Compound; Symmetry; Case; Functional; Remark; Formation enthalpy [eV per atom]; experiment
ZrPtZn2; F-43m; -; DFT (r2SCAN); -; -0.7; -
tetragonal La5 Ru1 Se4; I4/m; -; DFT (PBEsol); -; -1.6; -
tetragonal Se5 Sn4; I4/m; -; DFT (r2SCAN); -; -0.4; -
tetragonal Ge1 Hg1 Mg1 P4 Pb1; I-4; -; DFT-LDA; -; 0.0; -
tetragonal Hf1 In1 Pt1 Rh1; I-4m2; -; DFT (r2SCAN); -; -0.9; -
monoclinic InVO4; C2/m; -; DFT-LDA; doubtful: it includes the strain energy of another functional's geometry; -2.3; -
hexagonal YH3O3; -; -; WC; doubtful: it includes the strain energy of another functional's geometry; -2.0; formation enthalpy = -339.5 kcal/mol (298 K)
orthorhombic Au1 Pd1 Sr2 Zn2; Pmc21; -; DFT-LDA; doubtful: it includes the strain energy of another functional's geometry; -0.5; -
trigonal Ba1 O6 Pt1 Ru1; P312; -; DFT (r2SCAN); -; -1.4; -
tetragonal C4 Ge2 Si1 Sn1; I-4; -; vdW-DF3-opt1; doubtful: it includes the strain energy of another functional's geometry; 0.3; -
La4H8BrCl3; Pm; -; rev-vdW-DF2; -; -1.3; -
InGa3Se4Te2; Cm; -; WC; doubtful: it includes the strain energy of another functional's geometry; -0.4; -
triclinic Cd1 Mg3 O5 Zn1; P1; -; DFT-LDA; doubtful: it includes the strain energy of another functional's geometry; -2.4; -
trigonal In1 Se3 Sn1; P-31m; sheet, 1 layer; r²SCAN+rVV10; -; -0.4; -
monoclinic In2 O7 Ti2; C2/m; -; DFT (PBEsol); -; -2.4; -
monoclinic Pd6 Sn1 Sr2; C2/m; -; DFT (r2SCAN); -; -0.6; -
orthorhombic Sc2 Se2 Te1; Immm; -; PET-OMAD-S (machine-learned potential); -; -1.5; -
cubic Cs2 F6 Sn1; Fm-3m; -; DFT (r2SCAN); -; -3.0; -
monoclinic Al2 As5 Ga2 In1; Cm; -; DFT-LDA; doubtful: it includes the strain energy of another functional's geometry; -0.1; -
monoclinic Mo1 S6 Sn1 W1; Cm; -; DFT-LDA; doubtful: it includes the strain energy of another functional's geometry; -0.7; -
orthorhombic Au3 Sc3 Sn1 Zn2; Amm2; -; optB88-vdW; doubtful: it includes the strain energy of another functional's geometry; -0.7; -
MgSc5Ir4; P4/mmm; -; DFT-LDA; doubtful: it includes the strain energy of another functional's geometry; -0.9; -
rhombohedral K8 Na3 Tl13; R-3m; -; PET-OMat-S (machine-learned potential); -; -0.2; -
Y4BSe2S; Cmmm; -; PET-OMat-S (machine-learned potential); -; -1.5; -